Simulation summary

Formula & Space group & Case & Theory & Remark & Result \\
\hline
Si2Ti & Cmcm, #63 & off-center substitutional F at the Si site, Si (4c), 1NN: Si, 2.51 Å & LAK + defect scattering theory & not checked against measurements & residual resistivity in the dilute limit (averaged over directions) 59.3 μΩ cm per at.% \\
La on Hf's site in a stack of monoclinic HfO2(001) between Ti3AlC(001) electrodes & - & within the monoclinic HfO2 layer, d = 5.3 Å from the electrode's outermost plane, interface 1, 7 O neighbours, 7.5×10¹³ cm^-2 & LAK & one site in one model & charge state at the electrode's Fermi level -1 e; number of Bader electrons that the electrode gains from the defect -0.24; Bader charge of the La atom 2.17 e \\